First-principles data

Task: estimate the PBEsol result for a 2D sheet of BN.
Answer: calculated smallest direct gap 4.643 eV

Task: estimate the r2SCAN+rVV10 result for SnO (tin oxide) [Pmn2_1, orthorhombic] (-2% biaxial strain in the (010) plane).
Answer: energy relative to the unstrained cell 4.029 meV/atom and mean in-plane stress, positive in tension -1.781 GPa